zincblende GaP [#216], vacancy–O complex (V(Ga)–O(P)), q = 0, C3v | RPBE at r2SCAN's lattice | average O–Ga bond length (3 bonds of the defect O, 64-site supercell, single k-point) 2.011 angstrom